Within r2SCAN meta-GGA, La3Fe2Ti2O12 (space group R3) is found to have a formation energy per atom of -3.0 eV/atom.
Within r2SCAN+rVV10, CsNaRu2O6 (space group C2/m) is found to have a formation energy per atom of -1.4 eV/atom.
Rb4Cr3O11 (space group Cm) was studied in r2SCAN meta-GGA, where its formation energy per atom equals -2.1 eV/atom.
germanium(IV) selenide (GeSe2) (space group Fdd2) was studied in r2SCAN+rVV10, where its volume per atom equals 29 Å³ per atom.
NaCuC2 (space group P4/mmm) was studied in r2SCAN meta-GGA, where its magnetic moment equals 0.0 Bohr magnetons per atom.
TlCrTe2 (space group P-3m1) was studied in r2SCAN+rVV10, where its formation energy per atom equals -0.4 eV/atom.
In experiments on ZrS2 (P-3m1), the density is 3.87 g/cm³ (C6 (CdI2 type), 298 K) and the cohesive energy is 5.98 eV per atom (heats of formation). 1T-ZrS2 (space group P-3m1) was studied in r2SCAN+rVV10, where its theoretical density equals 3.76 g/cc and its cohesive energy equals 5.84 eV/atom.
Within r2SCAN+rVV10, cobalt(III) oxide hydroxide (CoO(OH)) (space group Pmn21) is found to have a static relative permittivity of 14.